compound & case & theory & remark & result \\
\hline
amorphous form of InGaZnO4 & Zn atom (bonded to 4 O; 2.90 Å from the defect) at interstitial H (charge +1; as a hydroxyl; nearest metals Ga at 2.6 Å, In at 2.6 Å, Zn at 2.6 Å, Zn at 2.9 Å and Ga at 3.2 Å) & DFT-r2SCAN & not checked against measurements; a learned potential made the glass; includes a lasting rearrangement of the glass; without the cell's charged background, about 0.2 eV higher per unit of positive charge; with the core hole its sign may differ & initial-state Zn 1s core-level binding energy shift relative to the Zn average in the defect-free film -0.02 eV; initial-state chemical shift of the Zn 1s XPS binding energy from the same atom's defect-free value -0.14 eV \\
amorphous SiO2 with a methylated surface, used as a model of SiOCH, having 2.8 Si-CH3 and 1.4 OH per square nanometer & HfCl4 adsorbed on a full inhibitor layer of acetic acid (bound by AcOH + OH* → C2H3O2* + H2O; 0.7 per nm²), cell footprint 1.45 nm² & ωB97M-V//r2SCAN+rVV10 & not checked against measurements; one patch of a glass that a learned potential made; the slab may have a lower form & adsorption energy of the intact molecule, negative when bound -1.06 eV \\